First-principles data

Crystal & Space group & System & Theory & Remark & m$_{h}$* (harmonic average over directions) [mₑ] \\
\hline
PbMn$_{2}$Br$_{6}$ & No. 12 & 2D form, 1-layer-thick film & DFT (LDA) & doubtful & 0.786 \\
RbNbI2Cl4 & P-1 & - & DFT-PBEsol & doubtful & 1.444 \\